Simulation summary

We ran PBEsol on scheelite-type YAsO4 (remark: doubtful) and found that its As-site bond length averaged over the 4 nearest neighbours is 1.720 Å. We ran PBEsol on GaAlAs2 (space group Cm, No. 8) and found that its As-site bond length averaged over the 4 nearest neighbours is 2.457 Å. When GaAl4As5 (space group Cm, No. 8) is calculated with PBEsol, the As-site bond length averaged over the 4 nearest neighbours is 2.459 Å. We ran PBE on InGaAs2 (space group Cm, No. 8) and found that its As-site bond length averaged over the 4 nearest neighbours is 2.588 Å. When In2GaAlAs4 (space group Cm, No. 8) is calculated with PBE, the As-site bond length averaged over the 4 nearest neighbours is 2.584 Å. When Zn3As2O8 (space group C2/c, No. 15) is calculated with PBE, the As-site bond length averaged over the 4 nearest neighbours is 1.733 Å. We ran rev-vdW-DF2 on As2SiWO8 (space group Pm, No. 6) and found that its As-site bond length averaged over the 4 nearest neighbours is 1.954 Å.